First-principles data

## AgVP2S6 [#1]
r2SCAN+rVV10 results
heat of formation: -0.53 eV atom⁻¹

## SrSbF5 [#57]
DFT (r2SCAN) results
theoretical density: 4.67 g/cm^3
signed distance to the hull of all other phases (positive above): -32 meV atom⁻¹
cohesion energy: 4.52 eV atom⁻¹

## LaMnSi2 [#63]
DFT (PBEsol) results
elastic shear modulus: 76 GPa
elastic modulus (E): 188 GPa

## Mg7In5 [#123]
DFT (r2SCAN) results
heat of formation: -0.12 eV atom⁻¹